{"formula": "C4H12AuN2O6", "sg": "C2/c", "case": "on the lattice of C4H12CuN2O6", "xc": "AM05+SOC", "computed band gap [eV]": 0.00}
{"formula": "Ba2ScBiO6", "sg": "Fm-3m", "xc": "DD-r2SCANH", "computed band gap [eV]": 4.24}
{"formula": "PdNiAuIn", "sg": "Pmmm", "xc": "HSE06", "computed band gap [eV]": 0.00}
{"formula": "BaPbTi2O6", "sg": "Amm2", "case": "at 5 GPa", "xc": "PBEsol", "computed band gap [eV]": 2.01}
{"formula": "Au6In5Bi", "sg": "R32", "case": "+4.5% uniaxial strain along [1-100]", "xc": "r2SCAN", "computed band gap [eV]": 0.00}
{"formula": "Nb3VS8", "sg": "P-6m2", "xc": "r2SCAN+D3(BJ)", "computed band gap [eV]": 0.00}
{"formula": "Na2Se5", "sg": "C2/m", "case": "+1.5% shear strain between [001] and [010]", "xc": "HSE06", "computed band gap [eV]": 1.12}
{"formula": "Al5P2As3", "sg": "I-4m2", "case": "at 1 GPa", "xc": "HLE17", "computed band gap [eV]": 2.52}